## Nb3V3As2 (R32), +0.8% uniaxial strain along [11-20]
DFT-PBE results
volume: 15.2 Å³/atom

## FeCoPdCu (Pmmm), -1.5% biaxial strain in the (001) plane
DFT-PBE results
density of states within about 0.2 eV of the Fermi level: 0.782 states/eV per atom
mean Fermi velocity: 2.940 10⁵ m/s
spin polarisation near the Fermi level: -59.89 %
largest spin moment on one atom: 2.916 μB

## CoAg (R-3m)
DFT-PBE results
density: 9.516 g/cm³
mean distance to the nearest neighbour: 2.710 Å
lattice constant a: 2.710 Å
lattice constant c: 13.73 Å
shortest distance from Ag to another atom: 2.710 Å

## ordered AlP0.8As0.2 (R3m)
SevenNet-l3i5+D3(BJ) (machine-learned potential) results
elastic constant C44: 33.82 GPa

## ordered Ba0.5Ca0.5Sb2O6 (P-31m)
MACE-MPA-0+D3(BJ) (machine-learned potential) results
elastic constant C44: 42.28 GPa

## Ge7C (Amm2)
DFT-PBEsol results
formation energy: 0.33 eV/atom

## Ga4N3Cl3, sheet, +2% uniaxial strain along a shortest lattice vector
PBE+D3(BJ) results
electron effective mass: 0.34 m_e

## Ca3ZnO4 (Pm-3m)
DFT-PBE results
density: 3.910 g/cm³
mean distance to the nearest neighbour: 2.366 Å
lattice constant a: 4.733 Å
mean distance from the Ca site to its 6 nearest neighbours: 2.366 Å